DFT results

* bare, unpassivated (-111) surface of the monoclinic polymorph of HfO2, F atom (in F5W; bonded to W; 1.9 Å above the adsorbate-free surface's top heavy atom; one of 2 alike) of the adsorbed product of the step WF6 → WF5* + F*, coverage 0.76 per nm²: r2SCAN on r2SCAN+rVV10 geometries (remark: the product may have lower forms) Bader atomic charge q(F) in the electronic ground state -0.59 e, CLS_max − CLS_min for F 1s over like atoms (initial state) 0.31 eV